DFT results

PBE predicts that LaCo2Al3 (Cmcm) has a maximum atom-resolved spin moment of 0.000 μB.
HSE06@PBE gives strontium hafnium tin oxide (Sr2HfSnO6) (P4/mmm) (at 4.5 GPa) a calculated lowest direct band-gap energy E_dir of 4.767 eV.
PBE+D3(BJ) gives indium gallium selenide (In3GaSe4) (P3m1) a mean atomic volume of 28.0 A^3/atom.
revTPSS predicts that CuAlO2 (Cmc21) (at 2.5 GPa) has a calculated lowest direct band-gap energy E_dir of 0.355 eV.
GFN1-xTB (tight binding) predicts that Sn2Ge5Si (R3m) (biaxially strained by -2% in the (0001) plane) has a strain-induced change in total energy of 5.955 meV/atom and an average in-plane stress (tensile positive) of -1.739 GPa.
HSE06@PBE gives InB5N3P3 (Amm2) a calculated lowest direct band-gap energy E_dir of 0.973 eV.
PBEsol gives a two-dimensional crystal of SnSb2Te4 (in-plane εxx = εyy = -1.5%) a calculated E_gap of 0.60 eV.
HSE06 gives Mg2Ge2N3Cl3 (R3) (biaxially strained by +2.4% in the (10-10) plane) a calculated lowest direct band-gap energy E_dir of 2.948 eV.
rev-vdW-DF2 gives cadmium mercury selenide (CdHg4Se5) (I-4m2) a mean atomic volume of 30.5 A^3/atom.
PBE+D3(BJ) gives platinum nickel telluride (PtNiTe2) (R3m) (biaxially strained by +2.25% in the (0001) plane) an out-of-plane strain ε⊥ for the (0001) orientation of -2.578 %.
HSE06 predicts that a two-dimensional crystal of cadmium iron oxide (Cd2FeO6) has a maximum atom-resolved spin moment of 3.181 μB.
HSE06 predicts that GeTi3O8 (C222) has a calculated lowest direct band-gap energy E_dir of 4.018 eV.
MS2 gives L10 PtPd a mean atomic volume of 14.7 A^3/atom.
Measurements on CoCl2 (rhombohedral, R-3m) find an ordered moment of 3.1 μB (for Co, neutron diffraction). r2SCAN gives cobalt chloride (CoCl2) (C2/m) (remark: not the ground state) a maximum atom-resolved spin moment of 2.610 μB.
PET-MAD-S 1.6 (machine-learned potential) predicts that In4GaAlSb6 (P3m1) (remark: without LO-TO splitting) has a maximum zone-center phonon frequency (no LO-TO splitting) of 310 cm^-1.
revPBE gives ScPb2NbO6 (P4/mmm) (remark: doubtful) a directionally averaged hole effective mass (harmonic mean) of 0.480 m_e.